[HSE06] regular O atom (as a self-trapping site) near the interface of amorphous Al2O3 on amorphous InGaZn4O7, 1.8 Å into the amorphous Al2O3 from interface 1, at a site bonded to 2 Al, Fermi level at the VBM of amorphous InGaZn4O7 (remark: one site in one model; not checked against measurements): energy to form charge state 0 from the neutral as-built site = 0.00 eV
[HSE06] regular Si atom (as a self-trapping site) near the interface of SiO2 on Si3N4, 5.4 Å into the amorphous Si3N4 from interface 1, at a site bonded to 4 N, Fermi level at the VBM of amorphous Si3N4 (remark: one site in one model; not checked against measurements): energy to form charge state 0 from the neutral as-built site = 0.00 eV
[HSE06] regular O atom (as a self-trapping site) near the interface of amorphous Al2O3 on amorphous InGa3Zn2O8, 3.8 Å into the amorphous Al2O3 from interface 2, at a site bonded to 2 Al, Fermi level at the VBM of amorphous InGa3Zn2O8 (remark: one site in one model; not checked against measurements): energy to form charge state +1 from the neutral as-built site = -0.95 eV, energy to form charge state 0 from the neutral as-built site = 0.00 eV
[HSE06] regular O atom (as a self-trapping site) near the interface of SiO2 on the polar faces of 4H-SiC, 0.9 Å into the amorphous SiO2 from interface 1, the Si face, (0001), of 4H-SiC against SiO2, at a site bonded to 2 Si, Fermi level at the VBM of 4H-SiC (remark: one site in one model; not checked against measurements): energy to form charge state 0 from the neutral as-built site = 0.00 eV